Calculated properties

Co$_{2}$ZrNbF$_{12}$ [R-3, No. 148]; r2SCAN+U+rVV10 (remark: the magnetic order is undecided); total magnetic moment per atom 0.00 μB/atom
hexagonal BiAl3Te6 [#193]; r2SCAN+rVV10; crystal density 5.72 g cm⁻³; energy relative to competing phases 162 meV/atom; atomization energy per atom 3.18 eV/atom; total DOS at the Fermi energy 0.02 per eV per atom